First-principles data

[TASK] an O vacancy with added H near the interface of amorphous SiO2 on amorphous InGaZnO4 (model 2), 1.7 Å into the amorphous SiO2 from interface 1 (remark: one site in one model; shallow levels aren't counted; the passivant doesn't stay bonded at the defect; includes a wider rearrangement of the stack; its depth differs with its charge): thermodynamically stable charge state with EF at the valence band maximum of amorphous InGaZnO₄ = 3 e, q at EF = E_CBM of amorphous InGaZnO₄ = -1 e